## BaRhGa (P4/nmm)
r2SCAN results
E$_{form}$: -0.7 eV atom⁻¹

## CrSi$_{2}$ (chromium disilicide) (I4/mmm)
PBE results
E$_{form}$: -0.4 eV atom⁻¹
measured: CrSi2 (C40, P6222): formation enthalpy -24 kcal/mol

## Na$_{2}$ThP$_{2}$ (R-3m)
r2SCAN results
E$_{form}$: -1.0 eV atom⁻¹

## SrPdBi (Pnma)
r2SCAN+rVV10 results
E$_{form}$: -0.8 eV atom⁻¹

## HeZr6Nb4Ge6 (P-31m), no spin
r2SCAN results
E$_{form}$: -0.6 eV atom⁻¹

## Al$_{4}$Hf$_{3}$S$_{12}$ (C2/m)
r2SCAN+rVV10 results
E$_{form}$: -1.5 eV atom⁻¹

## TbScCl$_{6}$ (R-3)
r2SCAN+rVV10 results
E$_{form}$: -2.6 eV atom⁻¹

## LaCoGe (Pnma)
r2SCAN results
E$_{form}$: -0.5 eV atom⁻¹

## Ba2CuFeO5 (P4/mmm)
r2SCAN+U results
E$_{form}$: -2.1 eV atom⁻¹

## benitoite (BaTiSi$_{3}$O$_{9}$)
r2SCAN results
E$_{form}$: -3.2 eV atom⁻¹

## AgNiNb$_{2}$Se$_{6}$ (R3m)
r2SCAN+rVV10 results
E$_{form}$: -0.7 eV atom⁻¹

## NpSb2 (Cmce)
r2SCAN results
E$_{form}$: -0.7 eV atom⁻¹